Simulation summary

Ru2CoNiAl4 [Immm]
functional: SevenNet-0 (machine-learned potential)
G_VRH: 47.48 GPa
Young's modulus E in the Hill approximation: 130.7 GPa
highest zone-center phonon frequency of the computed cell: 348.1 cm⁻¹
E_rel (reference: P4/mmm ordering, 100% unlike pairs): 0.193 meV atom⁻¹
VRH Poisson's ratio: 0.376
longitudinal sound velocity vl (polycrystalline): 5.871 km s⁻¹

tetragonal Sc4Rh8Zn2AlGa [#139]
functional: PET-OMat-S (machine-learned potential)
G_VRH: 69.20 GPa
Young's modulus E in the Hill approximation: 180.2 GPa
elastic tensor component C11: 239.2 GPa
elastic tensor component C12: 108.8 GPa
elastic tensor component C13: 108.4 GPa
elastic tensor component C33: 237.7 GPa

NiReS4 [Cmmm]
functional: PET-OMat-S (machine-learned potential)
G_VRH: 22.83 GPa
Young's modulus E in the Hill approximation: 64.00 GPa
VRH Poisson's ratio: 0.402
longitudinal sound velocity vl (polycrystalline): 4.832 km s⁻¹
transverse acoustic velocity vT in polycrystalline form: 1.958 km s⁻¹
Debye temperature from elastic constants: 255.0 K

tetragonal TaW4Cr4 [#139]
functional: SevenNet-0 (machine-learned potential)
G_VRH: 38.68 GPa
Young's modulus E in the Hill approximation: 110.7 GPa
elastic tensor component C11: 301.7 GPa
elastic tensor component C12: 251.3 GPa
elastic tensor component C13: 245.4 GPa
elastic tensor component C33: 344.1 GPa

NbSi2O6 [P-31m]
functional: MACE-MPA-0 (machine-learned potential)
G_VRH: 120.8 GPa
Young's modulus E in the Hill approximation: 311.4 GPa
elastic tensor component C11: 462.4 GPa
elastic tensor component C12: 198.2 GPa
elastic tensor component C13: 156.8 GPa
elastic tensor component C33: 318.2 GPa

Sr3Sc2O5Te [P4/mmm]
functional: PBEsol
G_VRH: 47.92 GPa
Young's modulus E in the Hill approximation: 121.8 GPa
elastic tensor component C11: 174.9 GPa
elastic tensor component C12: 97.87 GPa
elastic tensor component C13: 46.46 GPa

cubic Ba2UCrO6 [#225]
functional: PBEsol
G_VRH: 77.27 GPa
Young's modulus E in the Hill approximation: 198.8 GPa
max. atomic spin moment ms: 2.234 μB
VRH Poisson's ratio: 0.286
longitudinal sound velocity vl (polycrystalline): 5.733 km s⁻¹
transverse acoustic velocity vT in polycrystalline form: 3.139 km s⁻¹

tetragonal WCr4 [#87]
functional: MACE-MPA-0 (machine-learned potential)
G_VRH: 106.6 GPa
Young's modulus E in the Hill approximation: 281.3 GPa
elastic tensor component C11: 418.2 GPa
elastic tensor component C12: 193.5 GPa
elastic tensor component C13: 158.5 GPa
elastic tensor component C33: 473.5 GPa

tetragonal Fe6PtGe [#123]
functional: PET-OMat-S (machine-learned potential)
G_VRH: 45.09 GPa
Young's modulus E in the Hill approximation: 122.0 GPa
elastic tensor component C11: 185.2 GPa
elastic tensor component C12: 119.7 GPa
elastic tensor component C13: 128.9 GPa
elastic tensor component C33: 138.4 GPa

Zr5In3 [Cmmm]
functional: PET-OMAD-S (machine-learned potential)
G_VRH: 42.58 GPa
Young's modulus E in the Hill approximation: 111.1 GPa
VRH Poisson's ratio: 0.304
longitudinal sound velocity vl (polycrystalline): 4.421 km s⁻¹
transverse acoustic velocity vT in polycrystalline form: 2.344 km s⁻¹
Debye temperature from elastic constants: 280.7 K

trigonal In2GaAlAs4 [#156], at the lattice parameters of In2GaAlP4
functional: PBEsol
G_VRH: 25.67 GPa
Young's modulus E in the Hill approximation: 70.93 GPa
elastic tensor component C11: 134.3 GPa
elastic tensor component C12: 89.52 GPa
elastic tensor component C13: 68.64 GPa

CoAu3 [I4/mmm]
functional: EAM (force field)
remark: not the ground state
G_VRH: 39.54 GPa
Young's modulus E in the Hill approximation: 110.5 GPa
elastic tensor component C11: 207.1 GPa
elastic tensor component C12: 168.6 GPa
elastic tensor component C13: 164.1 GPa
elastic tensor component C33: 211.1 GPa